First-principles data

Compound, Space group, Method, Result
Rh3IrSn4, Pm, DFT (r2SCAN), elastic tensor component C46 0.3 GPa
monoclinic Cs2NpB2O7, C2/c, DFT (r2SCAN), net magnetization 0.056 T
AgTeS2O8, C2/m, r²SCAN+rVV10, mean Ag Bader volume 18.8 Å^3; mean Te Bader volume 20.3 Å^3; mean S Bader volume 3.8 Å^3; mean O Bader volume 14.7 Å^3
KAg2CrCl6, R3, r²SCAN+U+rVV10, electron band mass 11.00 m_e
LaP5O14, Pmna, r²SCAN shifted to the HSE06 gap, "n (E ∥ a, λ = 589 nm) 1.59; refractive index along the b axis at 589 nm 1.59; refractive index along the c axis at 589 nm 1.61"
cubic VCoAs, F-43m, DFT (r2SCAN), absorptive part of the interband relative permittivity at 3 eV 22; absorptive part of the interband relative permittivity at 5 eV 7.2
rhombohedral RbLi6BiO6, R-3m, DFT (r2SCAN), compression modulus 89 GPa
monoclinic C17H12BrCl4NO2, P21, r²SCAN+rVV10, 2p orbital population per C atom (occupied states) 2.7; occupied C 2p band center relative to the valence band maximum -4.98 eV; 1s orbital population per H atom (occupied states) 0.7; occupied H 1s band center relative to the valence band maximum -5.81 eV; 2p orbital population per O atom (occupied states) 4.4; occupied O 2p band center relative to the valence band maximum -4.08 eV